DFT results

Within GLLB-SC, high quartz (SiO2) (+2% biaxial strain in the (0001) plane, other dimensions held) is found to have a me* of 0.55 m_e. In the lab, SiO2 (amorphous) shows an electron mass of 0.5 m_e (film, tunnelling effective mass, thermally grown thin oxide, Fowler-Nordheim tunnelling).

calcite-type ScBO3 (space group R-3c) was studied in vdW-DF-cx, where its me* equals 1.42 m_e.

Within r2SCAN meta-GGA, monoclinic InAlSc2Y2N6 (space group #10) (-3% biaxial strain in the (001) plane) (remark: doubtful) is found to have a me* of 0.40 m_e.

Within rev-vdW-DF2, tetragonal InCl (space group #139) is found to have a me* of 0.43 m_e.

Within DFT-LDA, CuPF4 (space group R-3m) is found to have a me* of 1.20 m_e.

rhombohedral TiZrHf2O8 (space group #160) (at 8 GPa) was studied in r2SCAN+D3(BJ)-ATM, where its me* equals 2.53 m_e.

tetragonal SnTiBa2O6 (space group #99) (+1% biaxial strain in the (001) plane, other dimensions held) was studied in GGA-PBE, where its me* equals 0.50 m_e.

Within GGA-PBE, elpasolite InAgCs2Cl6 (+3% biaxial strain in the (001) plane) is found to have a me* of 0.34 m_e.

Within PBE+D3(BJ), hexagonal La2O3 (+2% uniaxial strain along [0001]) is found to have a me* of 1.47 m_e.

Sc5AlN6 (space group R3) was studied in GGA-PBE, where its me* equals 0.49 m_e.

trigonal TiO2 (space group #154) (+2.4% biaxial strain in the (0001) plane) was studied in GFN1-xTB (tight binding), where its me* equals 2.06 m_e. Experiment gives unstrained TiO2 (anatase, I41/amd) an electron mass of 1 m_e (single crystal).

Within DFT-LDA, tetragonal Sn2ZrPb3O9 (space group #123) is found to have a me* of 0.35 m_e.